## fluorine-terminated bixbyite-type In₂O₃(111) with a F surface density of 3.4 nm⁻², reaction In(HCOO)2* + F* → In vacancy + InF(HCOO)2(g) at a top In atom (originally bonded to 3 O and 3 F), in-plane supercell area: 1.78 nm2
RPBE//r2SCAN+rVV10 results
remark: not checked against measurements; a state may be metastable
etch product desorption energy: 2.14 eV

## NiCl2(10-14), reaction Ni(TMEDA)* + 2 Cl* → Ni vacancy + NiCl2(TMEDA)(g) (TMEDA = tetramethylethylenediamine) at a top Ni atom (originally bonded to 5 Cl), 1.44 nm² cell
rev-vdW-DF2//r2SCAN+rVV10 results
remark: not checked against measurements
etch product desorption energy: 2.44 eV

## CuCl₂ (001) surface, reaction Cu(en)* + 2 Cl* → Cu vacancy + CuCl2(en)(g) (en = ethylenediamine) at a top Cu atom (originally bonded to 4 Cl), in-plane supercell area: 1.67 nm2
rev-vdW-DF2//r2SCAN+rVV10 results
remark: not checked against measurements; a lower magnetic state may exist; its electronic state is in doubt
etch product desorption energy: 2.67 eV

## β-ZrF4(100), reaction Zr(C2H5)4* → Zr vacancy + Zr(C2H5)4(g) at a top Zr atom (originally bonded to 6 F), 1.54 nm² cell
rev-vdW-DF2//r2SCAN+rVV10 results
remark: not checked against measurements
etch product desorption energy: 0.64 eV

## fluorinated ZnO(101̄0) in the wurtzite structure, 11.9×10¹⁴ F/cm², reaction Zn(py)2* + 2 F* → Zn vacancy + ZnF2(py)2(g) (py = pyridine) at a top Zn atom (originally bonded to 4 F and 1 O), in-plane supercell area: 1.34 nm2
RPBE//r2SCAN+rVV10 results
remark: not checked against measurements; the surface is metastable, as it has a lower form
etch product desorption energy: 0.33 eV

## FeCl₂ (101̄4) surface, reaction Fe(PMe3)2* + 2 Cl* → Fe vacancy + FeCl2(PMe3)2(g) at a top Fe atom (originally bonded to 5 Cl), in-plane supercell area: 1.50 nm2
rev-vdW-DF2//r2SCAN+rVV10 results
remark: not checked against measurements; includes a rearrangement of the surface; its electronic state is in doubt; the vacancy's form may be peculiar to r2SCAN+rVV10
etch product desorption energy: 0.79 eV

## clean (010)-oriented β-Ga₂O₃ slab, reaction Ga(OCH3)3* + 3 H* (on O) → Ga vacancy holding 3 H + Ga(OCH3)3(g) at a top Ga atom (originally bonded to 3 O), in-plane supercell area: 1.37 nm2
ωB97M-V//r2SCAN+rVV10 results
remark: not checked against measurements; the surface is metastable, as it has a lower form
etch product desorption energy: 5.15 eV

## amorphous HfF₄ model, reaction Hf(HCOO)3* + F* → Hf vacancy + HfF(HCOO)3(g) at a top Hf atom (originally bonded to 6 F), in-plane supercell area: 1.39 nm2
ωB97M-V//r2SCAN+rVV10 results
remark: not checked against measurements; one site of one small amorphous model
etch product desorption energy: 4.10 eV

## fluorinated alpha-Al₂O₃(0001), 10.2 F/nm², reaction Al(OCH3)3* → Al vacancy + Al(OCH3)3(g) at a top Al atom (originally bonded to 3 F and 3 O), 1.37 nm² supercell with the surface rebuilt
HSE06-D3(BJ)//r2SCAN+rVV10 results
remark: not checked against measurements; the starting site has a lower form; the surface has many rebuilt forms, and lower ones may exist
etch product desorption energy: 6.80 eV

## CoCl₂ (101̄4) surface, reaction Co(HCOO)* + Cl* → Co vacancy + CoCl(HCOO)(g) at a top Co atom (originally bonded to 5 Cl), in-plane supercell area: 1.49 nm2
ωB97M-V//r2SCAN+rVV10 results
remark: not checked against measurements
etch product desorption energy: 3.10 eV

## m-HfO₂(1̄11) chlorinated to 9.2 Cl per nm², reaction Hf(CO)* + 4 Cl* → Hf vacancy + HfCl4(CO)(g) at a top Hf atom (originally bonded to 4 O and 3 Cl), in-plane supercell area: 1.31 nm2
RPBE//r2SCAN+rVV10 results
remark: not checked against measurements; includes the strain of a crowded layer; may include a rearrangement of the surface
etch product desorption energy: -0.09 eV

## amorphous AlOF model, reaction Al* + 3 F* → Al vacancy + AlF3(g) at a top Al atom (originally bonded to 4 F and 2 O), 1.39 nm² supercell with the surface rebuilt
rev-vdW-DF2//r2SCAN+rVV10 results
remark: not checked against measurements; one site of one small amorphous model
etch product desorption energy: 4.67 eV